Simulation summary

Compound; Space group; Method; Re εr at 633 nm wavelength; ε2 at 633 nm
tin monosulfide (SnS); No. 186; r2SCAN+rVV10; 14; 1.7
Sc4RhPd2Ag; No. 166; r2SCAN; -3.9; 7.6
SrCuAs2; I4/mmm; r2SCAN; -3.3; 2.1
Co5Ir; No. 65; r2SCAN; -8.1; 26
Y2PdGa; No. 11; r2SCAN; -6.9; 13
Ba2PdAuIn4; No. 38; r2SCAN; -1.1; 16
Hf3MnRh2; No. 123; r2SCAN; 4.4; 17
ScNiB4; No. 55; r2SCAN; 4.3; 13
RbAu2Tl2; C2/m; r2SCAN; -4.2; 14
Sc2RhGeSi; No. 12; r2SCAN; 5.8; 17
CaRuB; No. 187; r2SCAN; 7.2; 19
MgZr4SnC2; P-6m2; r2SCAN; -1.2; 14
Y2RuAu; No. 225; r2SCAN; -3.2; 12
BaAg2SbAs; P4/nmm; r2SCAN+rVV10; 4.3; 4.7
Sr2AgAl3Ge4; P-4m2; r2SCAN; 7.6; 20
Zr3SiO; Cmcm; r2SCAN; 3.3; 20
SrCa2Al4; No. 71; r2SCAN; -9.1; 19
V6AuAl; No. 200; r2SCAN; -0.36; 30
MnCo2Zn; Imm2; r2SCAN; -0.80; 16
CsScCl3; P63/mmc; r2SCAN+rVV10; 2.1; 0.24
Ru6PdP4; No. 187; r2SCAN; 4.0; 24
Ni12GeB5; No. 71; r2SCAN; -6.8; 21
BaMgIn11; C2/m; r2SCAN; -31; 25
MgCuGa5; No. 123; r2SCAN; -28; 27
TiRuPtGa; No. 119; r2SCAN; 17; 25
Ti2IrCu; No. 225; r2SCAN; 1.9; 9.7
HfFe4Sn; No. 216; r2SCAN; -1.4; 31
Zr4PdZn; No. 97; r2SCAN; -7.9; 18
LaPdGa3; No. 119; r2SCAN; 0.38; 18
ScMgZr2; Pmm2; r2SCAN; -6.0; 18
SrLa3Ru; No. 65; r2SCAN; -1.2; 17
HfCoP; No. 62; r2SCAN; 5.3; 24